Computed values

Q: What does DFT (PBE) give for the (010) surface plane of IrMoO5 (iridium molybdenum oxide) (space group Amm2) (slab thickness = 7.9 Å)?
A: The electron work function is 5.25 eV.

Q: What does PBEsol+D3(BJ) give for the fluorite-type Al2Cu (110) surface (space group Fm-3m) (slab thickness = 8.1 Å) (remark: doubtful: it includes the strain energy of another functional's geometry)?
A: The surface formation energy is 1.93 J m-2.

Q: What does Stillinger-Weber (force field) give for CdHgZnS3 (cadmium mercury zinc sulfide) (space group P3m1)?
A: The V/N is 23.1 Å³ per atom.

Task: estimate the DFT (PBE) result for vanadium replacing Zr in HfZr2TiO8 (hafnium zirconium titanium oxide) (space group P-42m) (1 out of 4) (remark: doubtful: it includes the strain energy of another functional's geometry).
Answer: energy of substitution 3.97 eV

Task: estimate the PET-OMat-S (machine-learned potential) result for the intermetallic RuPt4 (001) surface (space group Immm) (slab thickness = 20.7 Å).
Answer: surface formation energy 1.84 J m-2

Task: estimate the DFT (PBEsol) result for the (11-20) surface plane of TaNbC2 (tantalum niobium carbide) (space group P-6m2) (slab thickness = 3.7 Å) (remark: doubtful: it includes the strain energy of another functional's geometry).
Answer: surface formation energy 2.43 J m-2

Task: estimate the DFT (PBE) result for the D019 MgCd3 (0001) surface (slab thickness = 7.6 Å).
Answer: surface formation energy 0.41 J m-2

Task: estimate the optB88-vdW result for Ta2NbN3 (tantalum niobium nitride) (space group P-62m) (remark: doubtful: it includes the strain energy of another functional's geometry).
Answer: heat of formation -1.54 eV atom⁻¹

Q: What does DFT-LDA give for the (11-20) surface of GaVC2 (space group P63mc) (6.6 Å film)?
A: The EA is 4.38 eV.

Q: What does DFT (PBE) give for In2PSb (space group R-3m)?
A: The average DOS within approximately ±0.2 eV of the Fermi level is 0.493 states/eV per atom, the average v_F is 7.702 10⁵ m/s, the G_Hill is 20.62 GPa, the modulus of elasticity (Hill average) is 55.14 GPa, the elastic stiffness coefficient c11 is 84.17 GPa and the elastic stiffness coefficient c12 is 45.70 GPa.

Q: What does HSEsol give for the (010) surface of Nb2AsP (space group Pc) (4.8 Å film)?
A: The electron work function is 4.76 eV.

Task: estimate the vdW-DF-cx result for the (001) surface of marcasite FeTe2 (space group Pnnm) (3.9 Å film) (remark: doubtful: it includes the strain energy of another functional's geometry).
Answer: surface formation energy 1.04 J m-2

Q: What does PBEsol0 give for Bi replacing Sn in tin monocarbide (space group I-4m2) ((001)-oriented, in-plane biaxial strain of -1.5%, 1 of 16 sites doped) (remark: doubtful)?
A: The total spin magnetic moment of the cell is 0.000 Bohr magnetons and the largest single-site spin moment (m_max) is 0.000 Bohr magnetons.

Task: estimate the DFT (PBEsol) result for Pb replacing Tl in thallous hexafluorophosphate (space group R-3m) (biaxially strained by -1% in the ordered crystal's own (0001) plane, 1 out of 4).
Answer: energy of substitution 2.16 eV

Q: What does DFT-LDA give for antimony monophosphide (space group P21)?
A: The V/N is 23.3 Å³ per atom.

Q: What does DFT-LDA give for Al4AsN3 (space group Pm-3m) (remark: doubtful: the cell and its end members may not have kept one structure)?
A: The energy relative to the composition-weighted average of AlN and AlAs in their Fm-3m forms is 777.5 meV atom⁻¹.

Q: What does DFT (PBEsol) give for a neutral Fe-on-Bi antisite (site 1 of 2) in LaBi2FeO6 (lanthanum bismuth iron oxide) (space group R3) (relative to the pure elements, supercell of 30 atoms) (remark: doubtful)?
A: The energy of formation is 1.34 eV.

Q: What does r2SCAN meta-GGA give for the intermetallic TaAl (11-20) surface (space group P-6m2) (slab thickness = 4.4 Å)?
A: The average DOS within approximately ±0.2 eV of the Fermi level is 0.596 states/eV per atom.

Task: estimate the PBE0 result for KRb2Bi (space group F-43m) (remark: doubtful: it includes the strain energy of another functional's geometry).
Answer: energy relative to the composition-weighted average of Rb3Bi and K3Bi in their Fm-3m forms -8.049 meV atom⁻¹

Q: What does DFT (PBEsol) give for SnSiGe2 (space group Cm)?
A: The calculated density is 4.637 g cm⁻³, the mean NN distance is 2.467 Å, the cell length a is 9.823 Å, the b lattice parameter is 4.098 Å, the unit-cell parameter c is 7.147 Å and the cell angle beta (conventional cell) is 133.4 °.

Q: What does PET-OMat-S+D3(BJ) (machine-learned potential) give for Y replacing Hf (site 2 of 2) in Hf3ZrO8 (hafnium zirconium oxide) (space group I-42m) (1 out of 12)?
A: The energy of substitution is 1.30 eV.

Task: estimate the PET-OMAD-S+D3(BJ) (machine-learned potential) result for a 2D sheet of WMoSe3Te (space group Pmn21) (1L nanosheet).
Answer: heat of formation -0.33 eV atom⁻¹

Q: What does DFT-LDA give for a thin film exposing the (111) face of intermetallic TiCo3 (≈8-Å-thick layer)?
A: The magnetization M is 0.62 μB/atom.

Task: estimate the DFT (PBEsol) result for the Sn2GeSi (11-20) surface (space group P3m1) (H-capped slab of thickness 8.4 Å).
Answer: VBM depth below vacuum 4.57 eV

Task: estimate the DFT (PBEsol) result for a neutral Sn vacancy in SnSi7 (tin silicide) (space group P-43m) (32 atoms per supercell) (remark: doubtful: the moment doesn't fit the electron count, so bands are partly filled on this k-mesh).
Answer: total spin magnetic moment of the cell 0.664 Bohr magnetons and largest single-site spin moment (m_max) 0.038 Bohr magnetons

Q: What does r2SCAN meta-GGA give for the (11-20) surface of InGaPAs (space group R3m) (8.3 Å film)?
A: The EA is 3.84 eV.

Q: What does r²SCAN+D3(BJ) give for the high-pressure rhombohedral KO3Cl (11-20) surface (slab thickness = 8.6 Å)?
A: The surface formation energy is 0.27 J m-2.

Task: estimate the DFT (PBEsol) result for a thin film exposing the (100) face of GaAlO3 (gallium aluminum oxide) (approximately 12 Å thick, indexed in the unit cell of the ordered structure).
Answer: EA 3.71 eV

Q: What does DFT (PBEsol) give for a neutral Si vacancy (next to 4 Si) in GeSi3 (space group P3m1) (Si-rich environment, 72 atoms per supercell) (remark: doubtful)?
A: The energy of formation is 2.28 eV.

Q: What does DFT-LDA give for the monoclinic calcium dicarbide-II (010) surface (slab thickness = 6.1 Å)?
A: The EA is 3.23 eV.

Task: estimate the DFT (PBE) result for the intermetallic Ru2IrCo (100) surface (space group I4/mmm) (slab thickness = 5.6 Å).
Answer: surface formation energy 2.93 J m-2

Task: estimate the DFT (PBE) result for the (110) surface of B2 NiAl (space group Pm-3m) (4.1 Å film).
Answer: surface formation energy 1.63 J m-2